Simulation summary

orthorhombic scandium(III) telluride [Immm, No. 71], (010) surface plane, thickness t = 8.7 Å | HSE06 | E_vac − E_VBM: 5.5 eV
rhombohedral Cu2Sb3 [R-3c, No. 167] | SG4 | density of states within about 0.2 eV of the Fermi energy: 0.364 states/eV per atom
PuO2 [Fm-3m] | HSE06 (remark: doubtful) | density of states within about 0.4 eV of the Fermi energy: 0.596 states/eV per atom | spin polarization near the Fermi level: 100 %
orthorhombic YAuSi [Pnma, No. 62], neutral Si-on-Au antisite, 24-atom supercell, elemental reference states | r2SCAN (remark: doubtful: it includes the strain energy of another functional's geometry) | defect formation enthalpy ΔHf: 1.0 eV
cubic MgZrRhCu [F-43m, No. 216], neutral Cu-on-Mg antisite, 32-atom supercell, elemental reference states | SOGGA (remark: doubtful: it includes the strain energy of another functional's geometry) | defect formation enthalpy ΔHf: 0.9 eV
orthorhombic HfFeIn5 [Pmmm, No. 47], neutral vacancy on the Hf sublattice, 28-atom supercell, elemental reference states | PBEsol | defect formation enthalpy ΔHf: 0.3 eV
tetragonal LaAu2ZnAl [I-4m2, No. 119], (100) surface plane, thickness t = 8.4 Å | r2SCAN+SOC | density of states within about 0.2 eV of the Fermi energy: 0.635 states/eV per atom
trigonal V8Ga2C3N3 [P-3m1, No. 164], Ta-for-vanadium substitution (next to 3 N), 12.5% Ta substitution | LDA | density of states within about 0.4 eV of the Fermi energy: 0.540 states/eV per atom
Nb6Mo5Al [Immm], (001) surface, 20.3 Å film | r2SCAN | work function φ: 4.8 eV
ZrTiAg, film, in (100) orientation,, ≈9 Å thick, Ag → Hg substitution at the outermost Ag sites | r2SCAN | magnetic moment per atom: 0.2 μB/atom
ScNiPt3Au [R3m] | r2SCAN | Debye temperature from elastic constants: 299.2 K
Hf3Ti2S4Se6, Nb-for-Ti substitution (next to 1 S and 5 Se) in a sheet, 1 out of 4 | r2SCAN | length of lattice vector a: 3.639 Å | length of lattice vector b: 15.86 Å | height difference Δz between the highest and lowest atoms: 3.219 Å | mean dopant–neighbour distance over the 6 closest atoms: 2.590 Å | ΔA_atom/A_atom: -0.358 %
VMo2 [Cmcm], (010) surface, 6.5 Å film | PBEsol (remark: doubtful: the k-mesh, or the interpolation on it, may be too coarse) | density of states within about 0.2 eV of the Fermi energy: 1.154 states/eV per atom
Co4Ni [I4/m], (110) surface, 3.9 Å film | vdW-DF-C09 | theoretical band-gap energy: 0.0 eV
orthorhombic Au4CuGa2 [Pbam, No. 55], neutral vacancy on the Au sublattice (13-fold site), periodic cell with 28 atoms | PBEsol | density of states within about 0.4 eV of the Fermi energy: 0.323 states/eV per atom
TiV3 [Fm-3m], neutral V vacancy (next to 4 Ti and 4 V), 32-atom cell | LDA | density of states within about 0.4 eV of the Fermi energy: 1.626 states/eV per atom